Formula; Space group; System; observed; Theory; Result
(22-43) Ti8Sb surface; R-3, No. 148; -; -; DFT-r2SCAN; vacuum work function 3.23 eV
In2Te5O13; P-1, No. 2; -; -; DFT-HSE06; "theoretical direct band gap 4.25 eV; bandgap calculated with spin–orbit coupling (SOC) 4.09 eV"
(001) CaGaP surface; Pnma, No. 62; -; -; r2SCAN+rVV10; surface energy γ 0.90 J/m^2
Ag2BeSiSe4; I-4, No. 82; -; -; r2SCAN+rVV10; magnetic moment per atom 0.00 μB/atom
MgNi2F6; P42/mnm; ion: F, by: vacancy, directions: 3; -; a search for hops corrected in HSE06 (with a learned potential, which alone relaxed some or all structures); F vacancy migration barrier for 3D diffusion (HSE06) 0.847 eV
TiNb2C2; Fddd; -; -; DFT-r2SCAN; magnetic moment per atom 0.00 μB/atom
HfV3O9; Cc, No. 9; -; -; r2SCAN+U; "crystallographic density Dx 3.61 g/cc; energy relative to competing phases 51 meV/atom"
AgIn3P2Te2; P-4m2, No. 115; v_Ag^{×} center, Ag-rich; -; r2SCAN+rVV10; formation energy 0.17 eV
Ag3AuCd; Cm; -; -; DFT-r2SCAN; theoretical energy gap 0.00 eV
Zr2Be2Zn; Cmmm, No. 65; -; -; DFT-r2SCAN; "crystallographic density Dx 5.70 g/cc; energy relative to competing phases -2 meV/atom; cohesive energy 4.34 eV per atom; density of states at the Fermi level 0.49 per eV per atom"
orthorhombic Al2W3O12; -; NSP calculation; Al2W3O12 (Pbcn): density = 5080 kg/m³; DFT-r2SCAN; "crystallographic density Dx 5.06 g/cc; cohesive energy 6.43 eV per atom"
LuCuS2; Pnma, No. 62; -; -; DFT-HSE06; "theoretical direct band gap 2.78 eV; bandgap calculated with spin–orbit coupling (SOC) 2.69 eV"